First-principles data

* InGaZnO₄ with an amorphous structure, reaction Ga-O + HF → Ga-F + H-O of one molecule with one Ga-O bond, one bond chosen for a low-lying TS, d(Ga–O) = 1.84 Å, ∠Ga–O–Ga = 114° and 152° from this bond, 4 O on the attacked Ga, 3 Ga on the leaving O: r2SCAN+rVV10 (remark: this method missed its lab check on reaction energies; a learned potential made the glass; other bonds change too; the search is unsure in glasses with a metal; the molecule falls apart with no barrier; the attacked bond doesn't fully break) reaction energy (from the free gas and the empty glass, negative if favourable) -0.86 eV
* 2-atom iridium nucleus on the surface of monolayer MoTe₂, minimum-energy piled-up or vertical arrangement: r2SCAN+rVV10 shortest Ir-Ir distance within the cluster 2.31 Å, shortest distance to a surface Te atom 2.54 Å, net Bader charge on the cluster -0.45 e, net Hirshfeld spin moment on the cluster 3.0 μB, adhesion energy against the free cluster frozen in this shape (positive if bound) 3.19 eV
* bare Pt(111), etch step CHF3(g) → CHF2 (on 1 Pt) + F (on 1 Pt) (CHF3 breaking its C-F bond), 1.07 nm² cell: transition-state theory on r2SCAN+rVV10 (remark: not checked against measurements; its electronic state is in doubt) log10 of the rate of crossing the barrier in s⁻¹ (from the gas at 1 Torr, per free site, 25 °C) -28.6, log10 of the rate of crossing the barrier in s⁻¹ (from the gas at 1 Torr, per free site, 250 °C) -15.1, log10 of the rate of crossing the barrier in s⁻¹ (from the gas at 1 Torr, per free site, 600 °C) -7.6, log10 of the rate constant of crossing the barrier in s⁻¹ (from the adsorbed state, 25 °C) -23.0, log10 of the rate constant of crossing the barrier in s⁻¹ (from the adsorbed state, 250 °C) -7.7, log10 of the rate constant of crossing the barrier in s⁻¹ (from the adsorbed state, 600 °C) 0.5
* pristine Mo(110), full inhibitor layer of butyltrihydroxysilane (bound by Si(nBu)(OH)3 → SiC4H11O3* + ½ H2), supercell area 1.54 nm², surface density 5.2 molecules per nm²: r2SCAN+rVV10 (remark: this method missed its lab check on layers' densities and losses; its electronic state is in doubt; other bonds change too) reaction energy of putting back the most weakly held molecule -0.95 eV
* elementary step SiCl(CH₃)₂* + * → Si(CH₃)₂* + Cl* on W(110): rev-vdW-DF2 (remark: this method missed its lab check) activation barrier from the adsorbed reactant 0.04 eV
* Ti₅Si₃ [No. 193], zinc diffusion by exchange with a vacancy, on the Ti sublattice, in a pair with one Ti vacancy: r²SCAN magnetic moment of Zn (at the transition state) 0.01 μB, relaxation volume (at the transition state) 0.2 Å³, shortest Zn-Ti distance (at the transition state) 2.56 Å, shortest Zn-Si distance (at the transition state) 2.61 Å
* bixbyite In₂O₃, complex formed by hydrogen at an interstitial site and a substitutional carbon impurity at the oxygen site, charge +1, C1 symmetry, local vibrational mode: the 3rd highest of 6, a bend or wag of H across its bond to C: HSE06 at r2SCAN's lattice harmonic wavenumber 937 cm-1
* Al₂O₃/In₀.₅Ga₀.₅As(110) interface, Ga dangling bond (backed by three As) (charge +1; 1.3 Å into the In0.5Ga0.5As from the interface; nearest its centre are Ga at 0.0 Å, As at 2.4 Å and As at 2.5 Å) in a stack: PBEsol on HSE06 geometries (remark: atoms' shifts narrowly missed their lab check; one small model of the interface; the alloy is an ordered stand-in) initial-state Ga 2p binding-energy shift caused by the defect (mean over 2 atoms 4.1 Å from the defect's centre) 0.29 eV, initial-state In 3d binding-energy shift caused by the defect (one atom 4.2 Å from the defect's centre) 0.26 eV, initial-state In 3d binding-energy shift caused by the defect (one atom 4.3 Å from the defect's centre) 0.25 eV, initial-state O 1s binding-energy shift caused by the defect (one atom 4.3 Å from the defect's centre) 0.21 eV, initial-state As 3d binding-energy shift caused by the defect (mean over 2 atoms 4.3 Å from the defect's centre) 0.22 eV, initial-state As 3d binding-energy shift caused by the defect (one atom 4.5 Å from the defect's centre) 0.20 eV